{"formula": "GeSi3C3Sn", "sg": "No. 156", "xc": "PBEsol", "density of states N(E) averaged over approximately EF ± 0.4 eV [states/eV per atom]": 0.180}
{"formula": "rutile-type RhO2", "xc": "PBEsol", "density of states N(E) averaged over approximately EF ± 0.4 eV [states/eV per atom]": 0.597}
{"formula": "PtPdNi2SiGe3", "sg": "No. 6", "xc": "PBEsol", "density of states N(E) averaged over approximately EF ± 0.4 eV [states/eV per atom]": 0.284, "mixing energy relative to PtPdNi2Si4 and PtPdNi2Ge4 in the Pm structure [meV atom⁻¹]": 11.42}
{"formula": "TiNbRu4Al2", "sg": "R-3m", "case": "neutral Ti vacancy, 32-atom cell", "xc": "r2SCAN", "remark": "doubtful", "density of states N(E) averaged over approximately EF ± 0.4 eV [states/eV per atom]": 0.556}
{"formula": "MoTe2", "sg": "P21/m", "xc": "LDA (VWN)", "density of states N(E) averaged over approximately EF ± 0.4 eV [states/eV per atom]": 0.373}
{"formula": "HfTe2", "sg": "No. 164", "case": "chlorine dopant on a tellurium site (Cl_Te), 1 in 18", "xc": "optB88-vdW", "density of states N(E) averaged over approximately EF ± 0.4 eV [states/eV per atom]": 0.284}
{"formula": "ordered Hf0.75Ti0.25N", "sg": "No. 221", "xc": "r2SCAN", "density of states N(E) averaged over approximately EF ± 0.4 eV [states/eV per atom]": 0.373}
{"formula": "In2GaS4", "sg": "No. 156", "xc": "LDA", "density of states N(E) averaged over approximately EF ± 0.4 eV [states/eV per atom]": 0.354}